r2SCAN+rVV10 predicts that NaTlBeF4 (P21/m) has an electron mass parallel to the b-axis of 0.57 m0, an electron effective mass along the a axis of 0.96 m0 and an effective mass of electrons along the ab-plane normal of 31 m0.